With HISS, we obtain for Ti2RuAu [P4/mmm] a density of states within about 0.4 eV of the Fermi level of 0.638 states/eV per atom.
Calculations on ordered SnS0.25Se1.75 [Cm, #8] with PBEsol (remark: doubtful: it includes the strain energy of another functional's geometry) yield a formation energy of -0.37 eV per atom.
Calculations on the (10-10) surface of YbCdSn [P-62m] (19.4 Å film) with HSE06 (remark: doubtful: it includes the strain energy of another functional's geometry) yield a surface energy of 0.92 J/m².
With vdW-DF2, we obtain for Ag3CuIn [Pnma] a computed band gap of 0.00 eV.
Calculations on Cd2Hg2S3Te [Pm, #6] with HSE06 yield a computed widest gap near the Fermi level of 0.430 eV and a computed gap between filled and empty levels of 0.430 eV.
With r2SCAN, we obtain for a neutral vacant Ba site in BaIr [R-3m, #166] (supercell of 28 atoms, under barium-rich conditions) (remark: doubtful) a formation energy of 2.69 eV.
Calculations on Pt12CoNi2 [I4/m, #87] with TASK yield a net magnetic moment of 0.62 μB per atom.
With vdW-DF-C09, we obtain for Ga on the Al site (10-fold site) in FeAl3Si2 [Pbcn, #60] (1-in-12 replacement) (remark: doubtful: it includes the strain energy of another functional's geometry) a substitution energy of 0.26 eV.
Calculations on Mo on the P site (site 2 of 2) in CaP2N4 [Cc, #9] (1-in-8 replacement) with HSE06 yield a computed widest gap near the Fermi level of 1.619 eV, a computed gap between filled and empty levels of 1.619 eV and a net spin moment of the cell of 1 μB.
With r2SCAN, we obtain for Nb on the Mo site (site 2 of 2) in V5Mo3 [P4/mmm, #123] (1-in-12 replacement) a lattice constant a of 3.049 Å, a lattice constant c of 12.15 Å, a mean distance from the doped site to its 8 nearest neighbours of 2.670 Å and a change in volume per atom of 0.574 %.
With HISS, we obtain for TaIrNiZn [I-4m2, #119] a density of states within about 0.4 eV of the Fermi level of 0.104 states/eV per atom.
With r2SCAN, we obtain for a neutral Ga antisite on the Y site in Y2IrNi3Ga4 [P-4m2, #115] (30-atom simulation cell) a density of states within about 0.4 eV of the Fermi level of 0.482 states/eV per atom.
Calculations on a BaLaPd2P2(11-20) slab [P-3m1, #164] (6.3 Å thick layer) with MACE-MPA-0 (machine-learned potential) yield a surface energy of 1.03 J/m².
Calculations on BaPdAg2Ga4 [R-3m, #166] with HSE06 yield a density of states within about 0.4 eV of the Fermi level of 0.345 states/eV per atom.
Calculations on a (110) film of Ta3MnRu2 (roughly 9 Å in thickness, outermost Mn sites occupied by Ti) with PBEsol yield a computed band gap of 0.00 eV.
Calculations on a ScZrN2(11-20) slab [R-3m, #166] (11.2 Å thick layer) with HISS yield a computed band gap of 0.00 eV.
Calculations on Y4Ag3Zn [P4/mmm, #123] with r2SCAN yield a lattice constant a of 3.616 Å, a lattice constant c of 14.38 Å, a density of 6.576 g/cm³, a mean distance to the nearest neighbour of 3.118 Å and a shortest distance between two atoms of 3.089 Å.
With PBEsol, we obtain for a neutral La-on-Ba antisite in BaLaF5 [C2/c] (28-atom cell, from the pure elements) a formation energy of 1.82 eV.
Calculations on neutral interstitial H in Mn6N [C2/m, #12] (supercell of 28 atoms, under manganese-rich conditions) with HSE06 (remark: doubtful: it includes the strain energy of another functional's geometry) yield a formation energy of 0.35 eV.
Calculations on CaMg2Zn9 [C2/m, #12] with HISS yield a density of states within about 0.4 eV of the Fermi level of 0.229 states/eV per atom.
Calculations on delta-Al3Ni2 [P-3m1, #164] with HSE06 yield a density of states within about 0.4 eV of the Fermi level of 0.211 states/eV per atom.
With HSEsol, we obtain for a neutral vacant Sr site in CsSrN9 [C2/c, #15] (44-atom simulation cell) a computed widest gap near the Fermi level of 4.104 eV, a computed gap between filled and empty levels of 0.957 eV, a net spin moment of the cell of 2 μB and a largest spin moment on one atom of 0.198 μB.
With r2SCAN, we obtain for V substituting for Nb (next to 2 Hf, 10 Nb and 2 Ti) in HfTiNb6 [Cmmm] (1 in 24) a lattice constant a of 6.618 Å, a lattice constant b of 9.436 Å, a lattice constant c of 4.660 Å, a mean distance from the doped site to its 14 nearest neighbours of 3.039 Å and a change in volume per atom of -0.644 %.
Calculations on barium cuprate (BaCuO2) [P3121, #152] with PBEsol+DMFT yield a largest lasting moment of a d shell in the paramagnet of 0.849 μB and a largest instantaneous moment of a d shell of 0.940 μB.
With PET-MAD-S 1.6 (machine-learned potential), we obtain for In4GaAs2Sb3 [I-4m2] a bulk modulus of 48 GPa.
With PET-OMat-S (machine-learned potential), we obtain for Sn substituting for Ge in Cs2GeSb2 [C2/c] (1 in 6) a substitution energy of -0.25 eV.
With r2SCAN, we obtain for Au on the Pd site in SrPdF5 [C2/c, #15] (with 25% gold) (remark: doubtful: a missing or small moment may come from starting with too little spin, or none) a net spin moment of the cell of 1 μB and a largest spin moment on one atom of 0.490 μB.
Calculations on an InAl3As3Sb(11-20) slab [R3m, #160] (6.3 Å thick layer) with SCAN+rVV10 yield an ionization potential of 5.35 eV.
With optB88-vdW, we obtain for a Ca2PtAu(110) slab [P4/mmm, #123] (12.4 Å thick layer) (remark: doubtful) a density of states within about 0.2 eV of the Fermi level of 0.443 states/eV per atom.
Calculations on a Pd3AgZn(001) slab [C2/m, #12] (21.1 Å thick layer) with PET-MAD-S 1.6 (machine-learned potential) yield a surface energy of 1.46 J/m².
With r²SCAN+SOC, we obtain for a Sc2Sb(101) slab [P4/nmm, #129] (3.7 Å thick layer) (remark: doubtful: it includes the strain energy of another functional's geometry) a surface energy of 1.47 J/m².
With vdW-DF3-opt1, we obtain for Ge on the O site in copper monoxide (CuO) [P42/mmc, #131] (with 25% germanium) a density of states within about 0.4 eV of the Fermi level of 0.138 states/eV per atom.